First-principles data

Fe₃WSi₂ (P4/mmm), +0.75% strain applied along the [100] axis by PBEsol → electronic density of states near the Fermi level (within about 0.2 eV) 0.521 states/eV per atom, strain energy per atom 0.779 meV/atom, applied uniaxial stress (σ > 0 for tension) 3.139 GPa
Zr₃Y (P6₃/mmc) by r2SCAN → electronic density of states near the Fermi level (within about 0.2 eV) 0.821 states/eV per atom
CuScMg (Cmcm) by HSE06 → electronic density of states near the Fermi level (within about 0.2 eV) 0.487 states/eV per atom
In₂Pd (Fm-3m) by WC → electronic density of states near the Fermi level (within about 0.2 eV) 0.382 states/eV per atom, mean magnitude of the group velocity on the Fermi surface 11.48 10⁵ m/s